crystal, space group, case, functional, "calculated direct gap Eg,dir [eV]"
InGa3P4, "P-43m, #215", on the lattice of InGa3As4, DFT-HSE06, 1.334